At the scalar-relativistic Hartree-Fock level, a free pair of neutral rubidium and tantalum atoms (lowest electronic state found, relative to the separate atoms) (remark: not checked against measurements) shows a pair potential V(r) at r = 0.35 Å of 9179.4 eV, a pair potential V(r) at r = 0.4 Å of 6287.0 eV, a pair potential V(r) at r = 0.45 Å of 4439.3 eV, a pair potential V(r) at r = 0.5 Å of 3177.5 eV, a pair potential V(r) at r = 0.6 Å of 1662.5 eV and a pair potential V(r) at r = 0.7 Å of 939.6 eV.
At the rev-vdW-DF2 level, MoO2(NH2)Br2 adsorbed on Mo/N-terminated β-Mo2N(001) (remark: this method missed its lab check) shows a reaction energy of formation from solid molybdenum and the gases HBr, NH3, H2O and H2 of -6.53 eV.
According to DFT (PBEsol), the band of the scissor of SiH2 bonded to two O (one mode per cell) at the reacting site after the step O-SiH3* + H2O → O-SiH2(OH)* + H2 (earlier: SiH3(NiPr2) binds at O-H and loses NiPr2 as HNiPr2) on OH-terminated α-cristobalite SiO2(101) with 4.9 single Si-OH groups per nm² (1.6 nm² cell) (remark: not checked against measurements; the product may have lower forms; rough, from few k-points) has a sum of the two in-plane components of the infrared intensity per cell of 40 km/mol.
At the r²SCAN+rVV10 level, an Al atom (bonded to 3 Cl, and to N of the surface) of intact adsorbed AlCl3 on β-Si3N4(0001) slab terminated by 6.0 NH2 and 6.0 NH per square nanometer of surface (coverage 0.67 per nm²) shows a minimum Al–Cl bond length of 2.13 Å, a distance from Al to its farthest bonded Cl neighbor of 2.14 Å, an Al–N bond length to the surface of 1.92 Å and a vertical distance above the highest heavy atom of the adsorbate-free surface of 1.8 Å.
According to B2GP-PLYP-D3(BJ)//ωB97X-D3(BJ), dissociative electron capture by gaseous SiH(SH) to give Si(SH) + H⁻ (remark: not checked against measurements) has a 0 K thermochemical threshold energy of 2.59 eV.
At the B3LYP-D4/C-PCM level, the Si-N bond-breaking reaction in wet etching of silicon nitride by aqueous F⁻ (cluster model SiF3-N(SiH3)2) (3 further explicit waters, etchant at 1 mol/L, associative path) (remark: this method missed its lab check; ωB97M-V's Si-N barriers are far below those from measured etch rates) shows a free energy difference at 25 °C between the two points that fix the ωB97M-V barrier (upper minus lower) of 55.9 kJ/mol.
According to rev-vdW-DF2, surface decomposition of SiClCH3* to SiCH3* + Cl* on the Si termination of NiSi2(111) has a d_TS(Si-Cl), breaking bond of 2.51 Å, a magnitude of the TS imaginary frequency with the slab atoms held fixed of 134 cm-1, a q_ads(TS), net Bader charge of -0.23 e and a ΔZPE‡ (forward) of -0.02 eV.
According to LAK on r²SCAN geometries, an In atom (bonded to 5 O and 1 H; to 5 O without the defect; 2.20 Å from the defect) at interstitial H (charge -1; as H on metal; nearest metals Zn at 1.5 Å, In at 2.2 Å, Zn at 2.5 Å, In at 2.6 Å and Zn at 2.8 Å) in amorphous ternary oxide containing indium and zinc in a mole ratio of 1 to 2 (remark: such values missed their lab check, which had only other elements; a learned potential made the glass; usually not the lowest form at this charge; includes a lasting rearrangement of the glass) has a ¹¹⁵In quadrupolar coupling constant C_Q of 139 MHz.
At the ωB97M-V//ωB97X-D3(BJ) level, the gas-phase abstraction IrCl3 + SiH3 → IrCl2 + SiH3Cl (remark: this method missed its lab check on activation energies; strong spin-orbit coupling is left out) shows a 298 K activation enthalpy along the spin-quartet route from the free reactants of -199.3 kJ/mol.
According to DFT-LDA, Ruddlesden-Popper-type Sr4Ti3O10 ((001) film at -3% biaxial strain, space group Cmce, the ideal Ruddlesden-Popper cell's axes a ≤ b, single domain at 0 K and fixed strain) (remark: the same calculation in r2SCAN+rVV10 missed its lab check; the Ruddlesden-Popper cell can't hold tilts that may lower it) has a directionally averaged static relative permittivity ε_r of 57.9, a static dielectric constant ε_s normal to the film plane of 54.3, a static dielectric constant along a of 59.6, a static permittivity in the b direction of 59.6 and a static dielectric tensor component ε_cc of 54.3.
According to rev-vdW-DF2 on r²SCAN+rVV10 geometries, the reaction B-O + NH3 → B-NH2 + H-O of one molecule with one B-O bond in borophosphosilicate glass with three B and two P to 14 Si (modelled as Si28B6P4O75) (lowest found in a search over such bonds) (remark: barely checked against measurements; the glass is a bond-switching model; probably about 0.2 eV too low, to judge by coupled cluster on molecules) has an energy of the transition state with respect to the separated reactants (free molecule and glass) of 0.10 eV.
According to transition-state theory on r²SCAN+rVV10, HfCl4 adsorbed on a full inhibitor layer of HCOOH (bound by HCOOH → CHO2* + ½ H2; 6.7 per nm²), less one molecule per cell, on clean Cu(111) (1.48 nm² cell) (remark: not checked against measurements; with estimated vibrations) has an Arrhenius parameter E_a of molecular desorption at 250 °C of 2.15 eV, a lg(A/s⁻¹) for desorption of the undissociated molecule, T = 250 °C of 16.8, a lg(k_des/s⁻¹), molecular desorption, T = 150 °C of -8.7, a lg(k_des/s⁻¹), molecular desorption, T = 250 °C of -3.8 and a lg(k_des/s⁻¹), molecular desorption, T = 350 °C of -0.5.
At the r²SCAN with spin–orbit coupling + Boltzmann transport with a constant mean free path level, Sr3In11 (Immm) (r2SCAN structure, axes a < b < c) (remark: the same calculation in r2SCAN missed its lab check) shows an effective carrier density derived from the magnitude of the averaged Hall coefficient at 295 K of 8.92 ×10²² cm⁻³ and a Hall mobility μ_H at 295 K per nanometer of mean free path of 0.317 cm² V⁻¹ s⁻¹.
According to LAK on r²SCAN geometries, an O atom (neighbours Ga at 1.84 Å (which has 4 O), In at 2.06 Å (4 O), In at 2.22 Å (6 O); 2.46 Å from the defect) at an O vacancy (charge +2; the missing O was bonded to 2 In and 1 Ga; nearest metals Ga at 2.1 Å, In at 2.5 Å, In at 2.5 Å, Ga at 2.6 Å and Ga at 3.3 Å) in amorphous InGaZnO4 (a-InGaZnO4) (remark: such values missed their lab check; a learned potential made the glass) has a NQCC C_Q for ¹⁷O of 5.01 MHz and a quadrupolar asymmetry of 0.15.
According to r²SCAN+rVV10 on rescaled rev-vdW-DF2 geometries, the S_W defect 3.1 Å beneath the Si-terminated surface of tetragonal WSi2(112) (S relaxes off the site) (remark: the same calculation in rev-vdW-DF2 missed its lab check on pure metals) has an incorporation energy of S in place of W (vs. gaseous H2S less H2 for S, crystalline W for the removed atom) of 3.79 eV and an impurity segregation energy, E(this site) − E(same site type 5.1 Å deep) of -0.95 eV.
At the ωB97M-V/SMD//B3LYP-D4 level, the third transition state in the aqueous cleavage of the Ga-O bond of Ga(OH)2(H2O)-OGa(OH)2(H2O) (a cluster model of Ga2O3) by oxalic acid (3 further explicit waters, etchant at 1 mol/L, a path on which the metal first binds the new group; at this point: Ga-O breaks and H transfer) shows a Ga-O Wiberg bond order (bond to the leaving group) of 0.07, an IAO-derived charge of the gallium center of 1.35 e and a partial charge on the leaving oxygen from intrinsic atomic orbital analysis of -0.85 e.
According to rev-vdW-DF2 on r²SCAN+rVV10 geometries, the reaction Si-H + H2O → Si-OH + H2 of one molecule with one Si-H bond in hydrogenated a-SiC containing 42 atom % H (Si40C44H60 supercell) (at one 1.48 Å bond picked as typical, with the attacked Si bonded to H at 1.48, C at 1.85, C at 1.87 and C at 1.89 Å, and the leaving H to 1 Si) (remark: not checked against measurements; the glass is a bond-switching model) has an energy of the pre-reaction complex relative to the gas-phase molecule and the bare glass of -0.26 eV.
According to HSE06 on r²SCAN+rVV10 geometries, wurtzite GaN with Sc on 25% of the cation sites ((0001) film at +2% biaxial strain, one quasi-random Ga36Sc12N48 cell, lowest unconstrained path found for polarization reversal in 48 formula units) has a calculated band gap (at the transition state) of 3.1 eV.
According to r²SCAN + Boltzmann transport with electron-phonon scattering, Mg2Rh (I4/mmm) (remark: this method missed its lab check) has a ρ_a(295 K), phonon-limited of 6.77 μΩ-cm, a ρ_ph along the c axis at 295 K of 4.78 μΩ-cm, a phonon-limited electrical resistivity at 295 K from the direction-averaged conductivity of 5.94 μΩ-cm and an electron mean free path λ at 295 K, from the ρλ product and the phonon-limited resistivity of 22.1 nm.
According to PBE0-D3(BJ), gaseous InMe2(acac) (acac: acetylacetonato) has a dipole moment of 1.62 D, an orbital energy of the HOMO of -6.58 eV, a calculated energy difference between the LUMO and the HOMO of 5.30 eV, a zero-point vibrational correction of 481.4 kJ/mol, a S° at T = 298 K of 510 J/(mol K) and a harmonic ν̃ of the most intense IR band of 1660 cm-1.
At the HSE06 hybrid DFT level, wurtzite-type GaN with zinc substituted on 25% and titanium on 25% of the cation sites (stress-free, one quasi-random Ga24Zn12Ti12N48 cell) (remark: not checked against measurements) shows a kt2 (electromechanical coupling) of 2.6 %.
At the PBE0-D3(BJ)//ωB97X-D3(BJ) level, the gas-phase silylation Si(CH3)3(N(CH3)2) + Si2H6 → CH3Si(CH3)2SiH3 + SiH3N(CH3)2 (remark: not checked against measurements) shows an activation enthalpy at 298 K relative to the separated reactants on the singlet surface of 166.9 kJ/mol.
According to rev-vdW-DF2, the reaction CH3C(C)CHC(CH3)CHO* + O* → CH3C(C)CC(CH3)CHO* + OH* on Ru(10-11) (remark: not checked against measurements) has a reaction energy for separately adsorbed reactants and products of 0.32 eV.
According to r²SCAN+rVV10 with PBEsol's Born charges and ε∞, TiO2 in the rutile structure with Ti partially replaced by Lu and Ta (1 and 1, respectively, in 8 formula units) (lowest arrangement found, stress-free, space group Cm, the ideal rutile cell's axes a ≤ b, single domain at 0 K and fixed strain) (remark: this method missed its lab check; a very soft mode makes the permittivity uncertain along one axis; functionals disagree over twofold along one direction; the cell is polar, so this may be a frozen ferroelectric's response; undoped rutile TiO2 comes out much too soft) has a directionally averaged static relative permittivity ε_r of 204, a static dielectric constant along a of 251, a static permittivity in the b direction of 251 and a static dielectric tensor component ε_cc of 110.